First-principles data

1. Ti2MoCo2IrSi3 (Pm): GGA-PBEsol V/N 13 Å^3/atom